CaSc2S4 (No. 62), (101) face by r2SCAN → surface energy 0.78 J m⁻²